DFT results

DD-PBE0 on HSE06 geometries run on aluminum nitride (AlN), Ti_Al–Y_Al complex, charge 0, spin 1/2, about Cs symmetry, nucleus: N with 2 Al at 1.84 Å, 1 Ti at 2.01 Å and 1 Y at 2.16 Å, 2.01 Å from the atom with the most spin finished: isotropic ¹⁴N hyperfine coupling a = -2.86 MHz, axial ¹⁴N hyperfine coupling b (A∥ = a + 2b) = 1.77 MHz, quadrupole coupling eQVzz/h of ¹⁴N = -1.34 MHz, net spin on the atom (in its Voronoi cell) = 0.038 electrons